Simulation summary

According to MACE-MPA-0 (machine-learned potential), substitutional Pd on the Cu site in Ba2CuO2Cl (space group R-3m) (1 in 4) has a substitution energy of 1.21 eV.
At the LDA level, a neutral As interstitial in zinc-blende GaAs (space group F-43m) (32-atom cell) (remark: doubtful: the moment doesn't fit the electron count, so bands are partly filled on this k-mesh) shows a total magnetization of the cell of 0.799 μB and a maximum atom-resolved spin moment of 0.239 μB.
At the SevenNet-l3i5 (machine-learned potential) level, the (101) surface of AgO (space group P42/mmc) (8.3 Å film) shows a γ_surf of 0.36 J/m^2.
At the r2SCAN level, the (10-10) face of Zr2InC MAX phase (space group P6_3/mmc) (11.5 Å film) shows a computed band gap of 0.00 eV.
At the PBE level, the (001) face of rock-salt LuS (space group Fm-3m) (21.2 Å film) (remark: doubtful: the k-mesh, or the interpolation on it, may be too coarse) shows a D(E) averaged from about 0.2 eV below to about 0.2 eV above EF of 0.379 states/eV per atom.
At the LDA level, the (100) surface of TiGeSi (space group Fdd2) (3.7 Å film) shows a D(E) averaged from about 0.2 eV below to about 0.2 eV above EF of 0.650 states/eV per atom.
According to SevenNet-0 (machine-learned potential), SnGeO4 (space group P2_1/c) has an average volume per atom of 11.1 Å³/atom.
At the PBE level, the (0001) face of hcp Cu (space group P6_3/mmc) (4.2 Å film) (remark: doubtful) shows a D(E) averaged from about 0.2 eV below to about 0.2 eV above EF of 0.355 states/eV per atom.
According to LDA, substitutional Fe on the Pt site (site 1 of 5) in Pt5S7Se3 (space group P3m1) (20% Fe) (remark: doubtful: the cell isn't fully relaxed) has a D(E) averaged from about 0.4 eV below to about 0.4 eV above EF of 0.369 states/eV per atom, a total magnetization of the cell of 0.000 μB and a maximum atom-resolved spin moment of 0.000 μB.
According to r2SCAN+D4, a neutral S vacancy in Zn4SeS3 (space group P-43m) (32-atom cell, from the pure elements) has a formation enthalpy of 4.36 eV.
At the PBE level, the (110) face of Ni3Cu2Al5 (space group P4/mmm) (4.1 Å film) shows a WF of 4.66 eV.
According to SCAN, substitutional Sb on the Mg site (site 2 of 2) in Mg3B2S6 (space group Pnnm) (16.7% Sb) has a computed largest spacing between adjacent energy levels near the Fermi level of 1.420 eV and a computed energy gap between occupied and unoccupied states of 0.000 eV.
Experimentally, bulk AlAs (F-43m) has a smallest direct gap of 3.13 eV (Γ point). At the PBE level, the (11-20) face of wurtzite AlAs (space group P6_3mc) (10.0 Å film) shows a computed min. direct gap of 1.782 eV.
According to PBEsol, a (001) film of VNi2 (about 8 Å thick) has a WF of 5.00 eV.
According to MACE-MPA-0 (machine-learned potential), the (110) face of zinc-blende ZnO (6.4 Å film) has a γ_surf of 0.93 J/m^2.
At the PBEsol level, a neutral Ga-on-In antisite (next to 2 As and 2 P) in In2GaPAs2 (space group P-4m2) (24-atom cell) shows an average outward breathing displacement of the defect's nearest neighbours of -0.139 angstrom and a largest displacement magnitude among host-lattice atoms of 0.147 angstrom.